Computed values

When Al4S4TeSe (space group Cm, No. 8) is calculated with HSE06+D3, the a is 21.10 Å, the lattice parameter b is 3.605 Å, the lattice constant c is 6.054 Å, the calculated density is 3.202 g/cm^3, the average distance from each atom to its closest neighbor is 2.314 Å and the cell angle beta (conventional cell) is 94.28 °. When WTiCrC3 (space group P3m1) is calculated with PBEsol, the V/N is 9.6 Å^3/atom. When the manganese cobalt fluoride MnCoF6 (space group R-3, No. 148) is calculated with vdW-DF2 (remark: not the ground state), the bulk modulus B is 36 GPa. We ran TM on Cu2SrAsF8 (space group P-1, No. 2) and found that its degree of spin polarisation around E_F is -99.90 % and its maximum atom-resolved spin moment is 0.420 Bohr magnetons. When CaTlSbBr6 (space group P312, No. 149) is calculated with PBEsol, the bulk modulus B is 15 GPa. When AgCu2 (space group Cmcm) is calculated with HSE06, the V/N is 14.0 Å^3/atom. We ran WC on the magnesium mercury zinc selenide MgHg2ZnSe4 (space group R3m, No. 160) (remark: doubtful: the gap is so narrow that the bands may be inverted) and found that its hole conductivity effective mass (directional harmonic mean) is 0.068 m₀. We ran rVV10 on the manganese vanadium selenide MnVSe3 (space group P21/m, No. 11) ((001)-plane biaxial strain: +2.25%) and found that its V/N is 20.8 Å^3/atom. When KRbBrI (space group P4/mmm, No. 123) is calculated with PET-OMat-S+D3(BJ) (machine-learned potential), the shear modulus (VRH average) is 6.41 GPa, the Young's modulus (Voigt–Reuss–Hill average) is 16.54 GPa, the c11 is 22.20 GPa, the c12 is 15.04 GPa, the c13 is 3.00 GPa and the c33 is 32.24 GPa. We ran r2SCAN on Ti2Sn (space group P63/mmc) (-1.5% uniaxial strain along [11-20]) and found that its strain averaged over the two transverse directions is 0.436 %. When the barium yttrium gold oxide Ba2YAuO6 (space group P4/mmm, No. 123) (67% unlike-species pairs, P4/mmm ordering) is calculated with HSE06 (remark: doubtful), the density of states within about 0.4 eV of the Fermi energy is 0.395 states/eV per atom. We ran HSE06 on NaLiZnTe2 (space group P3m1) (+3% biaxial strain in the (0001) plane) and found that its calculated bandgap energy is 1.58 eV.